DFT results

Formula	Space group	Case	Theory	Remark	Result
C	Fd-3m	O on C's site next to Sn on C's site, charge -1, spin 1/2, about C1 symmetry, nucleus: C with 1 O at 1.30 Å and 3 C at 1.50 to 1.55 Å, 3.06 Å from the atom with the most spin	r2SCAN on HSE06 geometries	in a test radical the isotropic part was over 25% off the all-electron value	carbon-13 contact hyperfine coupling 32.4 MHz; ¹³C anisotropic hyperfine parameter b (A∥ = a + 2b) 5.56 MHz
4H-silicon carbide	P63mc	Ca on the Si site (CaSi), 4H polytype, charge +1, spin 3/2, on the quasi-cubic site of Si, about Cs symmetry, nucleus: C with 4 Si at 1.88 to 1.89 Å, 2.86 Å from the atom with the most spin, mean of 2 alike	HSE	a state with opposed spins is lower; the ground state is unsure	carbon-13 contact hyperfine coupling 4.83 MHz; ¹³C anisotropic hyperfine parameter b (A∥ = a + 2b) 2.04 MHz; N↑ − N↓ in the atom's Voronoi cell 0.053 electrons; Ns↑ − Ns↓ in the atom's PAW sphere 0.003 electrons; integrated p spin density inside the atomic PAW sphere 0.032 electrons